Computed values

| Formula | System | Functional | Remark | E_a from the adsorbed reactant [eV] |
|---|---|---|---|---|
| elementary step *BH → *B + *H on Ir(100) | - | rev-vdW-DF2 | this method missed its lab check; the saddle is mainly another motion than the bond's breaking | 0.22 |
| the reaction Rh(MeCp)(chd)* → Rh(cyclo[C(CH2)CHCHCHCH])(chd)* + H* on Rh(100) | chd: 1,3-cyclohexadiene | r²SCAN+rVV10//rev-vdW-DF2 | the same calculation in rev-vdW-DF2 missed its lab check; an adsorbed state has a lower form, perhaps behind a barrier | 0.31 |
| loss of one Cl atom from adsorbed RuCl2(CO)3 to the Ru(0001) surface, leaving RuCl(CO)3* and Cl*, at a boron precoverage of 23.6 atoms per nm² | periodic surface cell of 1.02 square nanometres | optB88-vdW//rev-vdW-DF2 | the same calculation in rev-vdW-DF2 missed its lab check on clean surfaces' barriers; the surface itself rearranges; the layer has a lower arrangement that the search missed; the saddle has no imaginary mode on a rigid slab; the search may have missed a lower arrangement of the layer; further bonds break past the saddle | 0.29 |
| loss of one O atom from adsorbed MoO2F2 to the Mo(110) surface, leaving MoOF2* and O*, at a fluorine precoverage of 10.7 atoms per nm² | periodic surface cell of 1.12 square nanometres | RPBE//rev-vdW-DF2 | the layer rearranges into a higher form than its reference, and a lower one may exist; the layer has a lower arrangement that the search missed; only an estimate, as no saddle converged | 0.12 |